Computed values

1. clean, unfunctionalized surface of amorphous HfO2, MoO2Cl2 adsorbed on a full inhibitor layer of aniline (bound by aniline → C6H6N* + H*; 1.7 per nm²), less one molecule per cell,, surface cell area 1.19 nm²: transition-state theory on optB88-vdW//r²SCAN+rVV10 (remark: not checked against measurements; one patch of a glass that a learned potential made; the reference layer relaxed to a lower form; with estimated vibrations) Arrhenius activation energy of molecular desorption (400 °C) 1.77 eV, log10 of the rate constant of molecular desorption in s⁻¹ (250 °C) -0.1, log10 of the rate constant of molecular desorption in s⁻¹ (400 °C) 3.8, log10 of the rate constant of molecular desorption in s⁻¹ (550 °C) 6.2